{"compound": "Fd-3m Ge(100) on Pm-3m SrTiO3(100)", "method": "r²SCAN+rVV10 with HSE06 band edges", "valence band offset (Ge relative to SrTiO3) [eV]": 3.39, "conduction band offset (Ge relative to SrTiO3) [eV]": 0.722}
{"compound": "BaNbO3(110) (Pm-3m) deposited on Nb3Al2C(110) (P4132)", "method": "r²SCAN+rVV10", "interfacial work of separation [J/m²]": 2.09, "shortest interatomic distance across the interface [angstrom]": 2.04, "contact potential difference [eV]": -1.24}
{"compound": "Mo2N(100) (I41/amd)/MgTe(10-10) (P63mc) stack", "method": "r²SCAN+rVV10 with HSE06 band edges", "remark": "this method failed a lab check: a barrier's change between two metals on one substrate", "Schottky barrier Φn [eV]": 1.17, "Schottky barrier Φp [eV]": 1.94}
{"compound": "LuPd(110) (Pm-3m) deposited on LiBr(110) (Fm-3m), lattice match 2", "method": "r²SCAN+rVV10", "remark": "this method failed a lab check: work of separation", "interfacial work of separation [J/m²]": 0.674}